IrAl(110)/TiN(111)/IrAl(110) sandwich with CsCl-type IrAl and 7 atomic planes of N-terminated rock-salt TiN, listed from the bottom up, matched at 6:10:6 surface cells, strained by up to 1.3%, each crystal's close-packed rows turned from the last one's by 19° then 19° by r2SCAN (remark: an idealized interface) → areal net Bader charge density of the lower IrAl slab 7.7 e/nm², Bader charge per area on the TiN (positive = electron deficit) -15.3 e/nm², Bader net charge per unit area, upper IrAl 7.7 e/nm²